crystal & symmetry & case & method & remark & result & lab value \\
\hline
hexagonal AlVO$_2$Se$_2$ & P$\bar{6}$m2 & at a pressure of 2 GPa & LDA & doubtful & density of electronic states g(E) within roughly 0.2 eV on either side of the Fermi level 0.594 states/eV per atom; spin polarization near the Fermi level -19.57 % & - \\
Li3BIn & Pm-3m & on the lattice of Sc3BIn & WC & - & computed E$_{gap}$ 0.00 eV & - \\
MgZnSe2 & R-3m & at 1.5 GPa & PBE & - & lowest Γ-point phonon frequency excluding acoustic modes (imaginary reported as negative) 51.61 cm^-1 & - \\
hexagonal TaNb$_4$N$_5$ & P$\bar{6}$m2 & (11$\bar{2}$0) in-plane biaxial strain of +1.2% & PBEsol & - & atomic volume 10.8 Å³/atom & - \\
rhombohedral ZnSnO$_3$ & R3m & (0001) in-plane biaxial strain of +1.2% & r²SCAN+rVV10 & - & atomic volume 11.8 Å³/atom & - \\
hexagonal WMoS$_2$Se$_2$ & P$\bar{6}$m2 & at a pressure of 6 GPa & GFN1-xTB (tight binding) & - & atomic volume 16.7 Å³/atom & - \\
tetragonal BaSrTi$_2$O$_6$ & P4/mmm & - & LDA & - & computed E$_{gap}$ 1.69 eV & Ba0.5Sr0.5TiO3 (alloy, Pm-3m): optical gap 3.05 eV (film, spin-coated at 5500 rpm on Si(100), annealed 850 C, reflectance Tauc plot) \\
monoclinic Ti$_3$PtSi$_4$ & P2$_1$/m & - & PET-MAD-S 1.6 (machine-learned potential) & - & lowest Γ-point phonon frequency excluding acoustic modes (imaginary reported as negative) 45.05 cm^-1 & - \\
rhombohedral Ga$_7$P$_5$As$_2$ & R3m & - & PBE & doubtful & direction-averaged optical dielectric constant 11.78; polarization-averaged long-wavelength refractive index 3.432 & - \\
orthorhombic W$_2$MoO$_9$ & Cmmm & (001) in-plane biaxial strain of -1.5% & PBEsol & doubtful: the gap is so narrow that the bands may be inverted & directionally averaged hole effective mass (harmonic mean) 1.854 m_0 & - \\
face-centered cubic Pt & - & - & revPBE & - & density of electronic states g(E) within roughly 0.2 eV on either side of the Fermi level 1.907 states/eV per atom; mean Fermi velocity ⟨v$_F$⟩ 4.047 10⁵ m/s; G$_H$ 49.10 GPa; Hill-averaged Young's modulus 137.8 GPa; C11 291.9 GPa; C12 210.2 GPa & shear modulus 61 GPa (fcc, commercial purity), Young's modulus 170 GPa (fcc, 293 K), C11 346.7 GPa (single crystal, 300 K), C12 250.7 GPa (single crystal, 300 K) \\
tetragonal Sr$_2$MnNbO$_6$ & I4/mmm & - & r2SCAN & - & computed band gap on the k-point mesh, which may exceed the true gap (0 if below 0.1 eV) 0.00 eV & - \\
Sb2SeTe2 & R3m & - & LDA & - & lowest Γ-point phonon frequency excluding acoustic modes (imaginary reported as negative) 57.52 cm^-1 & - \\
rhombohedral InAlSn$_2$O$_6$ & R3 & (0001) in-plane biaxial strain of -1% & PBEsol & - & computed minimum direct band gap 1.645 eV & - \\
monoclinic In$_4$GaAlN$_6$ & Cm & uniaxially strained by -2.4% along [100] & PBEsol & - & electron effective mass 0.08 m_0 & - \\
tetragonal Fe$_3$Co$_3$Mg$_2$C$_2$ & P4mm & uniaxially strained by +1% along [110] & SevenNet-0 (machine-learned potential) & - & atomic volume 10.9 Å³/atom & - \\